Task: estimate the HISS result for regular Si-Si bond + N, near the SiO2/Si0.5Ge0.5(001) interface (Si0.5Ge0.5 strained to Si) (1.6 Å from interface 1 on the Si0.5Ge0.5 side) (remark: one site in one model; the defect moves or rebonds away from this site; not checked against measurements).
Answer: passivation reaction energy (negative if exothermic) exchanging atoms with N2 molecules (Fermi level at mid-gap of Si0.5Ge0.5) -1.66 eV and passivation reaction energy (negative if exothermic) from NH3, releasing 3/2 H2 (Fermi level at mid-gap of Si0.5Ge0.5) -0.44 eV

Task: estimate the r²SCAN result for V_O–N complex near the a-HfO2/a-InGa3Zn2O8 interface (within non-crystalline HfO2, 5.8 Å from interface no. 1) (remark: one site in one model; a lower structure may be missing; includes a wider rearrangement of the stack; not checked against measurements).
Answer: passivation reaction energy (negative if exothermic) exchanging atoms with N2 molecules (Fermi level at mid-gap of amorphous InGa3Zn2O8) 1.37 eV and passivation reaction energy (negative if exothermic) from NH3, releasing 3/2 H2 (Fermi level at mid-gap of amorphous InGa3Zn2O8) 2.36 eV

Task: estimate the HISS result for V_O–N complex near the a-HfO2/a-InGaZn4O7 interface (within non-crystalline HfO2, 0.2 Å from interface no. 1) (remark: one site in one model; the defect moves or rebonds away from this site; a lower structure may be missing; the passivant doesn't stay bonded at the defect; a nearby site is lower; a lower state of another sort isn't counted; includes a wider rearrangement of the stack; not checked against measurements).
Answer: passivation reaction energy (negative if exothermic) exchanging atoms with N2 molecules (Fermi level at mid-gap of amorphous InGaZn4O7) 0.67 eV and passivation reaction energy (negative if exothermic) from NH3, releasing 3/2 H2 (Fermi level at mid-gap of amorphous InGaZn4O7) 1.90 eV